Mg3SeS2 [Cc]; r2SCAN; r2SCAN phonon thermal conductivity in the a direction at room temperature from Boltzmann transport theory 14.30 W/m·K; lattice thermal cond. κ_latt ∥ b (T = 300 K, r2SCAN, Boltzmann eq.) 12.12 W/m·K; c-axis κ_lat at room temperature from first-principles Boltzmann transport (r²SCAN) 14.34 W/m·K; r2SCAN BTE mean free path Λ_50 at 50% thermal conductivity accumulation at room temperature 105.2 nm; direction-averaged phonon thermal conductivity of the isotopically pure crystal at room temperature from the Boltzmann transport equation with r2SCAN 14.10 W/m·K; four-phonon scattering fraction for heat-carrying modes at room temperature from the Boltzmann transport equation with r2SCAN 8.3 %
Cu2CdSnTe3S [Cm]; r2SCAN; r2SCAN phonon thermal conductivity in the a direction at room temperature from Boltzmann transport theory 4.38 W/m·K; lattice thermal cond. κ_latt ∥ b (T = 300 K, r2SCAN, Boltzmann eq.) 3.96 W/m·K; c-axis κ_lat at room temperature from first-principles Boltzmann transport (r²SCAN) 3.72 W/m·K; r2SCAN BTE mean free path Λ_50 at 50% thermal conductivity accumulation at room temperature 106.2 nm; direction-averaged phonon thermal conductivity of the isotopically pure crystal at room temperature from the Boltzmann transport equation with r2SCAN 3.95 W/m·K; four-phonon scattering fraction for heat-carrying modes at room temperature from the Boltzmann transport equation with r2SCAN 15.2 %
HfAu2 [I4/mmm], (211) facet; r2SCAN; surface energy 1.57 J m-2
Cu2ZnGeTe2S2 [P1]; r²SCAN+rVV10; calculated density 5.46 g/cm³; E_hull (compound itself excluded from the hull) 54 meV/atom; cohesion energy 3.48 eV per atom
Th2HfB6C3 [P6/mmm]; r2SCAN; calculated density 9.11 g/cm³; E_hull (compound itself excluded from the hull) 0 meV/atom; cohesion energy 7.17 eV per atom; Fermi-level density of states 0.26 per eV per atom
Ba2Zn6Ge3 [P-62m]; PBEsol with the coupling to phonons; electronic heat capacity coefficient γ_el 10.36 mJ/(mol K²)
CeOs4B4 [P4_2/n]; r2SCAN; r2SCAN BTE mean free path Λ_50 at 50% thermal conductivity accumulation at room temperature 67.7 nm; four-phonon scattering fraction for heat-carrying modes at room temperature from the Boltzmann transport equation with r2SCAN 3.9 %
SrZnGa [P6_3/mmc], start: r²SCAN; G0W0@r²SCAN; hot-electron lifetime at 2 eV (G0W0) 4.3 fs; electron λ_inel (2 eV, G₀W₀) 3.1 nm; G0W0 hole lifetime at 2 eV 2.2 fs; G0W0 hole inelastic mean free path at 2 eV 1.8 nm; electron λ_inel (5 eV, G₀W₀) 1.1 nm
LiV2O5 [Pmn2_1]; r²SCAN+DMFT at 600 K with no U on the anions; optical absorption edge of the insulator at α = 5 μm⁻¹ from dynamical mean-field theory 1.0 eV; DMFT-calculated solar absorptivity at a film thickness of 200 nm 52.8 %; α_DMFT(λ = 633 nm) 3.6 per μm; DMFT reflectance at 633 nm 13 %
ordered Cd0.5Zn0.5Te [I-42d]; r²SCAN+rVV10; maximum acousto-optic figure of merit M_2 for longitudinal waves 17.19 10⁻¹⁵ s³/kg; largest Brillouin scattering figure of merit n⁷p²/ρv 26.8 10⁻⁹ m² s/kg; orientation-averaged dn/dp -5.70 10⁻³ per GPa; largest stress-optical coefficient 41.7 per TPa
LiTi2S4 [C2/m], (311) facet; r²SCAN+rVV10; vacuum work function 4.67 eV
defect chalcopyrite ZnGa2S4 [I-4], temperature: 300; Boltzmann equation in PBEsol; isotropic average of κ_ph at room temperature from the Peierls-Boltzmann equation at the PBEsol level 13.12 W/m·K; lattice thermal conductivity along the least conductive direction at room temperature (BTE, PBEsol) 11.87 W/m·K; max/min anisotropy ratio of κ_lat at room temperature from Boltzmann transport calculations using the PBEsol functional 1.31; PBEsol-BTE average phonon linewidth normalized by frequency at room temperature 0.90 %; relative contribution of phonon coherences to the lattice thermal conductivity at room temperature (BTE, PBEsol) 1.00 %
orthorhombic PdSe2; r²SCAN+rVV10; calculated density 6.67 g/cm³; E_hull (compound itself excluded from the hull) 8 meV/atom; cohesion energy 3.58 eV per atom; Fermi-level density of states 0.04 per eV per atom; vs measured: density = 6.77 g/cm³ (distorted pyrite-type orthorhombic)
Cu2CdSiSeS3 [Cm]; HSE06; computed min. direct gap 2.09 eV
Mg7SiN6 [Ibam]; AMSET without the carriers' screening of phonons (r²SCAN's bands fitted to HSE06's, with spin-orbit coupling); ratio of POP to total scattering rate for holes in the pristine crystal at T = 900 K 96 %; ratio of the maximum p-type power factor along the best axis to the worst-axis power factor at the same carrier concentration (AMSET, 900 K) 1.2; (S²σ)_max for hole doping along the highest-PF axis (AMSET, T = 900 K) 2.5 μW/(cm K²); hole conductivity σ_p from AMSET (10¹⁹ holes/cm³, 900 K) 1 S/cm; μ_p from AMSET at 900 K and 10¹⁹ holes/cm³ 1 cm² V⁻¹ s⁻¹
YAgIn2 [I4/mmm], gap: HSE06; r²SCAN, with independent particles; thickness giving an optical density (OD) of 3 at a wavelength of 193 nm 60 nm; refractive index n of the film at 193 nm 0.91; optical constant k of the film at 193 nm 1.90
TiS2 [Pnma]; r2SCAN; electronic dielectric permittivity ε_el (r2SCAN meta-GGA) 20.01; vs measured: TiS2 (P-3m1): electronic permittivity = 13.7 (in the basal plane, infrared reflectivity)
Ca4Se3 [Pm-3m]; r²SCAN+rVV10; B_0 45 GPa
MgFeCrO4 [Imma]; harmonic phonons in HSE06 (as a correction to r²SCAN's, with PBEsol+U's Born charges); per-axis RMS thermal displacement of Mg atoms at 298 K from HSE06 0.069 Å; average vibrational frequency of Mg (HSE06) 345 cm-1
NaSr2Au4 [R-3m]; r2SCAN; volume per atom 25.2 Å³ per atom
LiY2AlO [P4/mmm], (101) surface; r2SCAN; vacuum work function 3.11 eV
Sr3Lu4O9 [R3]; r2SCAN; calculated density 7.50 g/cm³; E_hull (compound itself excluded from the hull) 53 meV/atom; cohesion energy 6.52 eV per atom
Sc4AsS3 [R-3m]; r2SCAN; shear modulus of elasticity 63 GPa; Young's modulus of elasticity 156 GPa
Pr2Pd4P3 [I-4m2]; r2SCAN (remark: 4f moments left out); total magnetic moment per atom 0.00 μB per atom
ordered Sc0.5Al0.5N [Pna2_1]; r2SCAN; r2SCAN phonon thermal conductivity in the a direction at room temperature from Boltzmann transport theory 37.42 W/m·K; lattice thermal cond. κ_latt ∥ b (T = 300 K, r2SCAN, Boltzmann eq.) 36.26 W/m·K; c-axis κ_lat at room temperature from first-principles Boltzmann transport (r²SCAN) 43.22 W/m·K; r2SCAN BTE mean free path Λ_50 at 50% thermal conductivity accumulation at room temperature 96.1 nm; direction-averaged phonon thermal conductivity of the isotopically pure crystal at room temperature from the Boltzmann transport equation with r2SCAN 39.04 W/m·K; four-phonon scattering fraction for heat-carrying modes at room temperature from the Boltzmann transport equation with r2SCAN 3.0 %
K2NaMoF6 [Fm-3m], (100) facet; r²SCAN+U; surface energy 0.44 J m-2
Sc3Pd7Si4 [C2/m]; r²SCAN, with independent particles; optical constant k of the film at 193 nm 1.71; refractive index n of the film at 193 nm 1.70; thickness giving an optical density (OD) of 3 at a wavelength of 193 nm 63 nm
ThOs2Si2 [I4/mmm], (001) surface; r²SCAN+rVV10; surface energy 1.98 J m-2
Cs2HgInBr6 [Fm-3m]; r²SCAN+rVV10; degree of current spin polarization (negative when minority-spin dominated) 0.00 %; rms Fermi velocity 8.86 10⁵ m/s; minimum plasma frequency over all directions 2.63 eV; ρ × λ 65.0 10⁻¹⁶ Ω m²; (ρλ)_min (best transport axis) 65.0 10⁻¹⁶ Ω m²; ρ × λ (worst-case axis) 65.0 10⁻¹⁶ Ω m²
ErPdCu4 [F-43m]; r2SCAN; B_0 138 GPa
ordered Cd0.5Zn0.5Te0.25S0.75 [C2]; perturbation theory (r²SCAN); electronic dielectric constant supplied to AMSET 6.1
Hf7N8 [P-1]; r2SCAN; E_f -1.91 eV per atom